Computed values

formula  method  remark  per-pore rate of crossing the membrane barrier as log₁₀(r/s⁻¹), from the free gas at 25 °C and 1 bar  per-pore rate of crossing the membrane barrier as log₁₀(r/s⁻¹), from the free gas at 400 °C and 1 bar
one Ar atom on free-standing monolayer 1H-MoS2 with a vacancy of one Mo and three of its S neighbours (cut from the upper face)  transition-state theory on RPBE-D3(0) on r²SCAN+rVV10 geometries  not checked against measurements; the defect has reconstructed, with an atom moved to another site; rough, by a factor of ten or more; no tunnelling  -67.4  -26.4